| Crystal | Symmetry | System | Functional | Remark | Result | experimental value |
|---|---|---|---|---|---|---|
| LaPd2Pt3 | P6/mmm, No. 191 | - | r²SCAN | - | field gradient Vzz (Pt) -19.1 ×10²¹ V/m²; field gradient's asymmetry (Pt) 0.87 | - |
| RbCoUS3 | Cmcm, No. 63 | - | r²SCAN | - | mean Bader charge (Rb) 0.84 e; mean Bader charge (Co) 0.63 e; mean Bader charge (U) 2.01 e; mean Bader charge (S) -1.16 e | - |
| alpha-silicon nitride | - | substitutional niobium on the silicon site, growth environment most conducive to this defect, lattice site 6c (0.08, 0.51, 0) | r2SCAN with HSE06 band edges | - | formation energy with Fermi level in mid gap 2.81 eV | - |
| Cu2MnBr8 | P-1, No. 2 | - | r2SCAN+U+rVV10 | - | hole density of states mass 7.0 m_e; effective density of valence states at 300 K 4.6e+20 per cm³; distance to the next valence band of its spin 0.01 eV | - |
| Fe4O5F3 | P1, No. 1 | - | r²SCAN | - | Curie temperature 320 K; mean field temperature 730 K | - |
| Ag2BeSiS4 | I-4, No. 82 | - | r²SCAN | - | rms displacement along one axis at 0 K (Ag) 0.053 Å; rms displacement along one axis at 0 K (Be) 0.070 Å; rms displacement along one axis at 0 K (Si) 0.048 Å; rms displacement along one axis at 0 K (S) 0.051 Å | - |
| Ba8In8O19 | Cm, No. 8 | - | r2SCAN + spin-orbit coupling | The holes are so heavy that they may hop rather than move in bands, which the calculation assumes | undoped conductivity over relaxation time (900 K) 9e-05 ×10¹⁸ per Ω m s | - |
| BaZn3Sn4O12 | Im-3 | Sb on Sn's site, in the growth that favours it most | r2SCAN with HSE06 band edges | further charges may be stable | formation energy with Fermi level at valence band top (charge 0) 0.30 eV | - |
| C4H4CdN10 | Pbcn, No. 60 | T/K = 300 | r2SCAN+rVV10 | - | frequency below which heat is carried in 100 nm grains (50%) 52 cm-1 | - |
| Cs4Nb3Si4O17 | C2/m, No. 12 | - | r2SCAN shifted to the HSE06 gap | - | refractive index at 589 nm 1.39 | - |
| cubic indium phosphide | F-43m, No. 216 | - | MS2 | - | calculated band gap 1.00 eV | band gap 1.34 eV (cubic, 293 K) |
| rock-salt InTe(110)/rhombohedral GeTe(11-20) contact | - | - | r2SCAN+rVV10 with HSE06 band edges | this method failed a lab check: a barrier's change between two metals on one substrate | hole barrier 0.15 eV | - |
| Ba2LaMnSe5 | Cmc21 | - | r2SCAN+rVV10 | - | rms displacement at 298 K (Ba, a) 0.099 Å; rms displacement at 298 K (Ba, b) 0.125 Å; rms displacement at 298 K (Ba, c) 0.115 Å; rms displacement at 298 K (La, a) 0.091 Å; rms displacement at 298 K (La, b) 0.120 Å; rms displacement at 298 K (La, c) 0.112 Å | - |
| Ti3PoCl7 | P3m1, No. 156 | - | HSE06 | - | calculated band gap 2.15 eV | - |
| 9R perovskite barium metasilicate | - | barium interstitial | r2SCAN with HSE06 band edges | further charges may be stable | classical barrier to nonradiative capture (hole capture at charge 0) 0.46 eV | - |
| Ti2Fe2RuIrAl2 | P-4m2 | - | r²SCAN | - | field gradient Vzz (Ir) -3.78 ×10²¹ V/m²; field gradient's asymmetry (Ir) 0.29; quadrupole coupling size (Ir) 74.6 MHz; highest NQR line (Ir) 37.8 MHz | - |
| wurtzite aluminum antimonide | - | vacancy on the antimony sublattice | DD-RSH-CAM | further charges may be stable | transition level above valence band (+1/-1) 0.65 eV; transition level below conduction band (+1/-1) 1.05 eV | - |
| Ba2CaAl2As4 | C2/m | Li on Ca's site | DD-RSH-CAM | further charges may be stable | transition level above valence band (+1/-1) 0.05 eV; transition level below conduction band (+1/-1) 0.86 eV | - |
| Bi2SeS2 | R-3m, No. 166 | valence-band holes | HSE06 + spin-orbit coupling | - | Seebeck coefficient at 900 K (doping 1e+18 per cm³) -45 μV/K | - |
| Li4(OH)3Br | P21/m, No. 11 | valence-band holes | HSE06 + spin-orbit coupling | The holes are so heavy that they may hop rather than move in bands, which the calculation assumes | Seebeck coefficient at 600 K (doping 1e+18 per cm³) 798 μV/K; Seebeck coefficient at 600 K (doping 1e+19 per cm³) 600 μV/K; Seebeck coefficient at 600 K (doping 1e+20 per cm³) 402 μV/K; Seebeck coefficient at 600 K (doping 1e+21 per cm³) 210 μV/K | - |
| Fe6GaSi | P4/mmm, No. 123 | - | r2SCAN + spin-orbit coupling | - | magnetic anisotropy energy -0.0099 meV per magnetic atom | - |
| Ir2AgB2 | I4/mmm | 193Ir Mössbauer spectrum | r²SCAN | - | quadrupole splitting (Ir) 1.94 mm/s; field gradient Vzz (Ir) 12.6 ×10²¹ V/m²; field gradient's asymmetry (Ir) 0.00 | - |
| CsCaP3O9 | Pnma | at 300 K | r²SCAN | - | lattice thermal conductivity (b) 0.93 W/(m K); lattice thermal conductivity (c) 0.86 W/(m K) | - |
| MoCrB2 | I-4m2 | - | r2SCAN + spin-orbit coupling | - | magnetic anisotropy constant 0.0072 MJ/m³; magnetic anisotropy energy 0.0017 meV per magnetic atom | - |